Relaxed structures from a DFT study of N on O's site next to N on O's site in InGaZnO4 (P2/m); Ga and Zn ordered in rows, on the O site with 2 Ga and 2 Zn at a mean 1.99 Å and the O site with 3 In and 1 Zn at a mean 2.12 Å

They can include metastable forms, forms that only their symmetry keeps from distorting, and reference structures, such as a clean host or a free molecule. Many lattices were held, and may come from another functional. Learned potentials proposed many of the starting structures, and made any amorphous part.

A supercell with the defect (24 Ga, 24 In, 2 N, 94 O and 24 Zn atoms, charge +2, net moment 2 μB), relaxed in HSE06:
168
Lattice="-6.6269 -7.6318 8.5523 -6.6422 7.5823 -8.6074 -3.3892 -9.5682 -8.6349" pbc="T T T"
O -9.952 -1.949 -14.951
Ga -8.376 -2.919 -14.518
O -13.349 -5.792 -12.818
O -6.731 -5.75 -12.796
O -9.999 -0.096 -12.757
O -9.978 -5.746 -12.684
O -8.374 -2.913 -12.682
O -11.628 -2.909 -12.646
O -8.309 2.805 -12.639
In -11.671 -4.841 -11.674
In -8.364 -4.841 -11.587
In -10.024 -1.967 -11.558
In -6.682 -1.942 -11.568
In -8.329 0.887 -11.64
O -11.689 -6.751 -10.701
O -8.351 -6.752 -10.551
O -6.708 -3.882 -10.637
O -8.368 -1.01 -10.611
O -10.025 -3.885 -10.511
Zn -11.679 -6.728 -8.715
Zn -5.083 -6.669 -8.716
Ga -8.379 -6.745 -8.603
Ga -10.031 -3.895 -8.571
Zn -6.696 -3.858 -8.648
Zn -8.335 -0.995 -8.628
Ga -5.02 -0.992 -8.572
Ga -6.669 1.85 -8.58
O -13.409 -7.716 -8.483
O -6.754 -7.715 -8.446
O -8.409 -4.863 -8.419
O -10.07 -1.996 -8.383
O -6.723 3.74 -8.419
Zn -3.687 -9.423 -8.326
O -9.983 -7.661 -8.321
O -11.649 -4.802 -8.289
O -4.987 -4.774 -8.288
O -6.62 -1.92 -8.297
O -8.279 0.95 -8.262
O -13.513 -9.675 -6.617
O -6.753 -9.601 -6.46
O -15.027 -6.776 -6.48
O -8.391 -6.768 -6.473
O -10.038 -3.925 -6.465
O -9.982 -9.562 -6.365
O -11.63 -6.729 -6.372
O -3.4 -3.895 -6.435
O -11.68 -1.041 -6.384
O -5.053 -1.001 -6.439
O -6.676 1.873 -6.437
O -8.344 4.707 -6.434
O -4.931 4.854 -6.389
O -4.976 -6.678 -6.298
O -13.258 -3.826 -6.303
O -6.613 -3.82 -6.34
O -8.244 -0.955 -6.347
O -9.923 1.892 -6.293
Ga -8.361 -10.517 -6.161
Ga -10.003 -7.68 -6.171
Ga -11.653 -4.838 -6.162
Zn -11.721 -10.521 -6.121
Zn -13.338 -7.721 -6.097
Zn -6.689 -7.671 -6.053
Ga -3.356 -7.591 -6.05
Zn -8.322 -4.829 -6.075
Ga -5.006 -4.794 -6.122
Zn -9.95 -1.976 -6.119
Zn -3.362 -1.952 -6.092
Ga -6.641 -1.937 -6.139
Ga -8.281 0.937 -6.143
Zn -5.106 -10.546 -5.978
Zn -4.979 0.933 -6.04
Zn -6.635 3.8 -6.031
O -9.998 -13.276 -4.157
O -8.347 -10.514 -4.221
O -9.996 -7.682 -4.231
O -11.642 -4.857 -4.232
O -5.013 -4.815 -4.179
O -6.637 -1.961 -4.199
O -8.278 0.929 -4.216
O -11.692 -10.488 -4.131
O -13.306 -7.71 -4.11
O -6.645 -7.665 -4.072
O -8.269 -4.828 -4.094
O -9.859 -2.002 -4.136
O -3.388 -1.981 -4.099
O -13.285 -1.913 -4.137
O -4.939 0.934 -4.053
O -11.668 0.87 -4.007
In -11.495 -1.098 -3.214
In -1.775 -1.059 -3.166
In -11.687 -12.402 -3.135
In -8.343 -12.393 -3.093
In -10.009 -9.575 -3.123
In -6.688 -9.566 -3.07
In -11.645 -6.741 -3.113
In -8.324 -6.737 -3.097
In -5.02 -6.707 -3.058
In -13.278 -3.902 -3.088
In -9.933 -3.92 -3.116
In -6.652 -3.86 -3.063
In -8.249 -1.002 -3.109
In -5.002 -0.992 -3.064
In -9.935 1.869 -3.09
In -6.627 1.878 -3.073
In -3.364 -3.872 -3.048
In -3.315 1.89 -3.047
O -11.662 -14.363 -2.156
O -6.704 -11.474 -2.075
O -8.364 -8.64 -2.085
O -9.984 -5.816 -2.093
O -11.587 -3.017 -2.146
O -6.639 -0.037 -2.071
O -8.38 -14.335 -2.013
O -10.016 -11.467 -1.987
O -11.631 -8.623 -1.963
O -13.289 -5.799 -1.971
O -3.376 -5.773 -2.043
O -8.298 -2.912 -1.951
O -5.016 -2.908 -2.047
O -9.828 -0.02 -2.039
O -3.285 -0.042 -1.961
O -5.039 -8.597 -1.91
O -6.667 -5.766 -1.94
O -1.673 -2.849 -1.948
N -12.423 -0.511 -1.283
N -11.701 -0.906 -0.296
Zn -11.624 -2.981 -0.151
Ga -8.377 -14.331 -0.059
Zn -6.694 -11.456 -0.092
Zn -8.333 -8.614 -0.12
Zn -9.959 -5.78 -0.122
Zn -3.35 -5.742 -0.063
Zn -4.991 -2.886 -0.068
Ga -9.924 -0.001 -0.101
Zn -6.656 -0.021 -0.092
Ga -10.013 -11.49 -0.042
Ga -5.036 -8.603 0.021
Ga -6.672 -5.758 -0.021
Ga -8.33 -2.906 -0.019
Ga -1.693 -2.883 0.001
Ga -3.39 -0.02 -0.011
O -8.398 -12.46 0.15
O -10.032 -9.606 0.195
O -11.674 -6.739 0.183
O -5.072 -6.726 0.245
O -6.717 -3.886 0.222
O -8.372 -1.014 0.186
O -1.8 -1.003 0.19
O -10.007 -15.186 0.265
O -6.637 -9.518 0.344
O -8.256 -6.689 0.343
O -9.928 -3.849 0.306
O -3.279 -3.808 0.315
O -4.962 -0.941 0.302
O -8.362 -2.885 2.133
O -6.688 -5.75 2.245
O -9.866 -5.712 2.333
O -4.904 -2.824 2.254
O -8.26 -8.569 2.353
Ga -9.944 -3.819 2.448
Zn -8.321 -12.418 2.531
Ga -6.646 -9.535 2.46
Ga -8.269 -6.692 2.456
Zn -6.638 -3.788 2.483
Ga -3.305 -3.807 2.477
Zn -4.986 -6.68 2.552
O -8.195 -6.752 4.506
In -6.61 -5.586 5.402

A supercell with the defect (24 Ga, 24 In, 2 N, 94 O and 24 Zn atoms, charge +2), relaxed in HSE06:
168
Lattice="-6.6269 -7.6318 8.5523 -6.6422 7.5823 -8.6074 -3.3892 -9.5682 -8.6349" pbc="T T T"
O -9.956 -1.81 -15.08
Ga -8.361 -2.867 -14.746
O -6.75 -5.767 -12.837
O -8.394 -2.875 -12.809
O -10.019 -5.777 -12.703
O -11.616 -2.889 -12.699
O -9.999 -0.075 -12.626
O -8.309 2.781 -12.577
In -11.678 -4.834 -11.719
In -8.371 -4.822 -11.706
In -10.005 -1.999 -11.552
In -6.689 -1.968 -11.629
In -8.312 0.899 -11.507
O -11.746 -6.764 -10.732
O -6.727 -3.893 -10.677
O -8.397 -6.73 -10.573
O -8.344 -1.047 -10.6
O -10.014 -3.911 -10.547
Zn -11.592 -6.711 -8.752
Zn -5.039 -6.734 -8.813
Zn -13.247 -3.844 -8.768
Ga -13.347 -9.574 -8.653
Zn -6.654 -3.893 -8.687
Ga -8.35 -6.732 -8.632
Ga -9.997 -3.89 -8.591
Ga -11.661 -1.03 -8.572
Zn -8.318 -1.034 -8.614
Ga -5.017 -1.021 -8.575
Ga -6.667 1.859 -8.54
O -13.287 -7.678 -8.411
O -6.728 -7.704 -8.439
O -8.383 -4.858 -8.405
O -10.053 -2.011 -8.419
O -6.727 3.754 -8.355
O -9.942 -7.652 -8.321
O -11.601 -4.804 -8.322
O -4.927 -4.832 -8.335
O -6.605 -1.966 -8.281
O -8.278 0.924 -8.278
Ga -14.749 -6.616 -8.171
O -13.381 -9.593 -6.486
O -6.737 -9.586 -6.481
O -8.355 -6.759 -6.455
O -4.836 -6.741 -6.468
O -9.967 -9.536 -6.375
O -10.022 -3.9 -6.446
O -3.371 -3.91 -6.449
O -11.674 -1.049 -6.443
O -8.249 -0.991 -6.352
O -5.037 -1.034 -6.435
O -6.697 1.848 -6.437
O -8.369 4.715 -6.385
O -15.041 -6.79 -6.338
O -11.575 -6.686 -6.321
O -13.225 -3.859 -6.32
O -6.565 -3.866 -6.344
O -9.905 1.891 -6.311
O -4.948 4.826 -6.339
Ga -8.348 -10.497 -6.201
Ga -8.285 0.899 -6.155
Zn -11.671 -10.534 -6.089
Zn -5.033 -10.489 -6.082
Ga -9.962 -7.661 -6.147
Zn -6.643 -7.661 -6.088
Ga -11.615 -4.812 -6.107
Zn -8.308 -4.821 -6.072
Ga -4.961 -4.837 -6.147
Ga -6.63 -1.972 -6.144
Zn -3.343 -1.957 -6.051
Zn -4.995 0.91 -6.059
Zn -6.648 3.794 -6.053
Zn -13.203 -7.727 -5.952
Zn -9.968 -1.967 -6.038
Ga -3.357 -7.655 -5.833
O -8.346 -10.455 -4.253
O -6.768 -13.422 -4.183
O -9.993 -7.668 -4.204
O -4.989 -4.864 -4.205
O -11.638 -4.819 -4.171
O -13.308 -1.988 -4.217
O -6.667 -1.966 -4.204
O -8.285 0.877 -4.218
O -9.985 -13.37 -4.123
O -11.641 -10.519 -4.098
O -6.611 -7.619 -4.098
O -8.309 -4.792 -4.085
O -3.352 -1.976 -4.064
O -9.96 -1.932 -4.056
O -11.596 0.924 -4.08
O -5.008 0.911 -4.075
O -13.295 -7.66 -4.024
In -8.369 -12.334 -3.244
In -9.907 1.808 -3.172
In -11.69 -12.451 -3.142
In -10.001 -9.56 -3.081
In -6.667 -9.539 -3.111
In -8.328 -6.712 -3.103
In -13.285 -3.866 -3.052
In -9.974 -3.856 -3.053
In -6.664 -3.859 -3.107
In -11.648 -1.009 -3.08
In -8.308 -1.013 -3.056
In -5.016 -1.003 -3.071
In -1.732 -1.029 -3.06
In -6.651 1.867 -3.069
In -3.404 1.871 -3.074
In -11.627 -6.717 -3.043
In -5.032 -6.695 -2.963
In -3.365 -3.863 -3.023
O -11.79 -14.384 -2.216
O -6.727 -11.493 -2.145
O -8.335 -8.624 -2.09
O -9.979 -5.775 -2.063
O -11.652 -2.905 -2.058
O -5.046 -2.924 -2.061
O -6.68 -0.049 -2.061
O -9.961 -11.516 -2.003
O -11.638 -8.639 -1.962
O -3.384 -5.75 -1.988
O -9.974 0.006 -1.956
O -5.036 -8.613 -1.907
O -13.274 -5.759 -1.923
O -6.683 -5.741 -1.939
O -8.3 -2.904 -1.942
O -1.704 -2.897 -1.902
O -3.364 -0.044 -1.934
N -9.007 -14.717 -1.714
N -9.5 -14.96 -0.583
Ga -9.965 -11.51 -0.059
Zn -8.321 -8.632 -0.105
Zn -9.987 -5.752 -0.084
Zn -11.635 -2.872 -0.075
Zn -5.01 -2.884 -0.088
Zn -6.648 -0.019 -0.075
Ga -6.684 -5.75 -0.019
Zn -3.349 -5.733 -0.011
Ga -8.33 -2.888 -0.006
Ga -1.699 -2.879 0.027
Ga -3.345 -0.025 -0.001
O -8.29 -12.403 0.177
O -10.031 -9.638 0.151
O -11.69 -6.769 0.177
O -5.083 -6.717 0.233
O -6.716 -3.881 0.241
O -8.371 -1.002 0.183
O -1.722 -0.989 0.23
O -6.614 -9.538 0.308
O -8.263 -6.683 0.31
O -9.931 -3.805 0.289
O -4.942 -0.953 0.322
O -11.577 -0.899 0.264
O -3.305 -3.786 0.353
O -8.356 -2.89 2.149
O -8.263 -8.605 2.224
O -9.931 -5.702 2.209
O -6.721 -5.778 2.263
O -4.925 -2.819 2.324
Ga -8.338 -6.716 2.38
Ga -9.964 -3.814 2.422
Ga -6.639 -9.554 2.455
Zn -4.988 -6.689 2.517
Zn -6.65 -3.815 2.496
Ga -3.323 -3.803 2.459
Zn -8.299 -12.318 2.656
O -8.439 -6.778 4.325
In -6.805 -5.82 5.231
O -6.736 -7.703 6.454
Zn -6.653 -7.682 8.403
